| crystal | space group | method | shear modulus μ [GPa] | elastic modulus [GPa] | lateral contraction ratio ν | calculated density [g/cm3] | B [GPa] | universal elastic anisotropy index | measured |
|---|---|---|---|---|---|---|---|---|---|
| Y₂CrAlC | P4/mmm | r2SCAN | 67.8 | 164 | 0.21 | 4.58 | 92.8 | 0.44 | - |
| TaV4W5 | P4/mmm | r2SCAN | 60.5 | 168 | 0.39 | 14.5 | 257 | 0.57 | - |
| ScCu5Al7 | Imm2 | r2SCAN | 81.2 | 200 | 0.23 | 4.96 | 123 | 0.04 | - |
| barium zinc oxysulfide | P3m1 | r2SCAN | 24.3 | 64.5 | 0.33 | 4.86 | 62.8 | 1.4 | - |
| CoPtN | R-3m | r2SCAN | 123 | 320 | 0.30 | 13.8 | 270 | 0.59 | - |
| AgNiF₃ | Pnma | r2SCAN+U | 26.0 | 72.0 | 0.38 | 6.11 | 103 | 0.19 | - |
| La₆CoPd₂ | P2₁/c | r2SCAN | 11.4 | 30.8 | 0.35 | 6.69 | 33.3 | 0.32 | - |
| LaSnGe | Cmcm | r2SCAN | 15.8 | 43.4 | 0.37 | 6.74 | 56.4 | 6.5 | - |
| Cr2SnGeO8 | C2/m | r2SCAN+U | 117 | 299 | 0.27 | 5.77 | 214 | 1.7 | - |
| Zr2CuAg | P4mm | r2SCAN | 49.7 | 131 | 0.32 | 7.86 | 118 | 0.59 | - |
| WMo₂MnB₄ | Amm2 | r2SCAN | 194 | 476 | 0.23 | 9.87 | 292 | 0.14 | - |
| MgCoO(PO₄) | P-1 | r2SCAN+U | 68.4 | 174 | 0.28 | 3.71 | 127 | 0.46 | - |
| ordered Hf₀.₅Ti₀.₅N | P6₃/mmc | r2SCAN | 188 | 456 | 0.21 | 9.88 | 266 | 0.04 | - |
| rhombohedral graphite (carbon) | R-3m | r2SCAN+rVV10 | 121 | 292 | 0.20 | 2.28 | 37.7 | 104 | C (diamond, Fd-3m): shear modulus 536 GPa (Voigt average of single-crystal constants), Young's modulus 1200 GPa (natural diamond), Poisson's ratio 0.07 (298 K), bulk modulus 442 GPa (isothermal); C (phase not stated): density 2250 kg/m³ (293 K, not diamond) |
| Sr₄S₃ | R-3m | r2SCAN+rVV10 | 21.1 | 53.7 | 0.27 | 3.39 | 39.6 | 0.26 | - |
| C₈H₁₀FeO₄ | P-1 | r2SCAN+rVV10 | 10.2 | 25.7 | 0.26 | 1.82 | 15.2 | 2.4 | - |
| Sr₂Zn₃InSn₄ | P-4m2 | r2SCAN | 14.5 | 39.7 | 0.37 | 6.18 | 49.9 | 12 | - |
| maslovite (BiPtTe) | - | r2SCAN+rVV10 | 38.7 | 103 | 0.33 | 11.8 | 100 | 0.11 | BiPtTe (maslovite, Pa-3): density 11.81 g/cm³ (calculated from X-ray cell) |
| ordered SrMg₀.₅Zn₁.₅Au₂ | P-4m2 | r2SCAN | 14.8 | 41.4 | 0.40 | 9.00 | 66.7 | 1.4 | - |
| FeNi₅Pd₂ | I4/mmm | r2SCAN | 88.0 | 231 | 0.31 | 9.83 | 203 | 0.87 | - |
| Ba₃AuZn | P2₁/m | r2SCAN | 7.5 | 19.3 | 0.29 | 5.30 | 14.9 | 1.3 | - |
| NbW₃Te₆Se₂ | Pmm2 | r2SCAN+rVV10 | 30.6 | 74.1 | 0.21 | 8.75 | 35.3 | 2.6 | - |
| Ti₂MoGa | P4/mmm | r2SCAN | 61.8 | 163 | 0.32 | 6.89 | 151 | 0.07 | - |
| spinel CdFe2O4 | Fd-3m | r2SCAN+U | 51.0 | 139 | 0.36 | 5.75 | 170 | 1.2 | density 5.76 g/cm³ (spinel, X-ray density) |
| CoSi₃P₃ | P2₁ | r2SCAN | 103 | 243 | 0.18 | 3.65 | 126 | 0.26 | - |
| Sr₂Cu₄ZnSi₃ | P-4m2 | r2SCAN | 46.4 | 118 | 0.27 | 5.51 | 85.6 | 0.55 | - |
| ScPdZn | Cmcm | r2SCAN | 46.3 | 122 | 0.32 | 7.04 | 113 | 0.22 | - |
| lanthanum titanium trioxide | R-3c | r2SCAN+U | 69.3 | 184 | 0.33 | 6.23 | 177 | 0.45 | - |
| ScPd₂AgGa₂ | P-3m1 | r2SCAN | 40.6 | 110 | 0.35 | 8.55 | 116 | 1.8 | - |
| MgIr₂Ga | Fm-3m | r2SCAN | 109 | 280 | 0.28 | 14.1 | 209 | 0.06 | - |
| Y₂NiPt₄Al₃ | P-4m2 | r2SCAN | 40.2 | 110 | 0.37 | 10.3 | 145 | 0.65 | - |
| PrP₃O₉·3H₂O | P-6 | r2SCAN | 22.8 | 58.4 | 0.28 | 3.03 | 37.4 | 1.3 | density 2.988 g/cm³ (calculated from measured unit cell, X-ray) |